Calculated properties

## Rb₄NaPu₃O₁₂ (C2/m)
r2SCAN+U results
mean Bader charge (Rb): 0.86 e
mean Bader charge (Na): 0.90 e
mean Bader charge (Pu): 2.71 e
mean Bader charge (O): -1.04 e

## CaSc₃Ag₄ (P4/mmm)
DFT (r2SCAN) results
mean Bader charge (Ca): 1.33 e
mean Bader charge (Sc): 1.52 e
mean Bader charge (Ag): -1.48 e